DFT results

Compound; Symmetry; Method; Calculated bandgap energy [eV]
YBeSiN3; Cc; HSE06; 2.8